{"compound": "C6H14Cl4CoSb2", "space_group": "P21/c", "method": "HSE06+D3", "mean atomic volume [Å^3/atom]": 13.3}
{"compound": "GaP", "space_group": "Pa-3", "method": "r²SCAN", "crystal density [g/cm3]": 4.478, "⟨dNN⟩ [Å]": 2.315, "lattice constant a [Å]": 6.685, "avg. NN distance at the P site (4 neighbors) [Å]": 2.388, "experiment": "GaP (F-43m): density 4.13 g/cm³ (theoretical density)"}
{"compound": "TaNiB", "space_group": "Cmcm", "system": "under an applied pressure of 8 GPa", "method": "PBEsol+DMFT", "highest long-lived on-site d-electron moment in the paramagnetic (PM) phase [Bohr magnetons]": 0.060, "largest instantaneous d-electron local moment [Bohr magnetons]": 1.040, "quasi-particle mass in units of the bare band mass": 1.181}
{"compound": "Ba2ZnAl", "space_group": "Imm2", "method": "MACE-MPA-0 (machine-learned potential)", "frequency of the lowest Γ-point optical mode (negative values denote imaginary frequencies) [cm⁻¹]": 41.29}
{"compound": "LaNi2Ga", "space_group": "P63/mmc", "method": "PBEsol+DMFT", "highest long-lived on-site d-electron moment in the paramagnetic (PM) phase [Bohr magnetons]": 0.067, "largest instantaneous d-electron local moment [Bohr magnetons]": 0.996, "quasi-particle mass in units of the bare band mass": 1.212}
{"compound": "Ba2Cl3Br", "space_group": "P-3m1", "method": "optB86b-vdW", "CBM effective mass [m₀]": 0.45}
{"compound": "Nb7Ge", "space_group": "Pm-3", "method": "MS-PBEl", "E_form [eV atom⁻¹]": -0.17}
{"compound": "BaSiCl6", "space_group": "Fm-3m", "method": "PBEsol", "Poisson's ratio (Hill)": 0.361}
{"compound": "Sn2GeSeTe2", "space_group": "P3m1", "system": "-1% biaxial strain in the (0001) plane", "method": "HSE06", "calculated bandgap [eV]": 0.42}
{"compound": "TiSeTe", "space_group": "P21/m", "system": "with the lattice vectors of HfSeTe", "method": "MS0", "electronic DOS in a window of about ±0.2 eV centered on the Fermi energy [states/eV per atom]": 0.255}
{"compound": "Zn5S3Se2", "space_group": "R3m", "system": "-1.5% strain applied along the [0001] axis", "method": "mBJ", "CBM effective mass [m₀]": 0.24}
{"compound": "Sc6RuS2", "space_group": "P-62m", "method": "SCAN", "calculated bandgap [eV]": 0.00}